When iron replacing hafnium in ordered Hf0.5Zr0.5O2 (space group Pc, No. 7) (polar orthorhombic phase, Hf and Zr in alternate (001) planes, charge +1, spin 5/2, about C1 symmetry, nucleus: Zr with 7 O at 2.03 to 2.25 Å, 3.31 Å from the atom with the most spin) is calculated with DD-PBE0 on HSE06 geometries (remark: hardly checked against measurements for such a metal; a lower, rearranged state exists; the isotropic part lacks core polarization), the anisotropic component (A∥ − A_iso)/2 of the ⁹¹Zr hyperfine tensor is -0.36 MHz.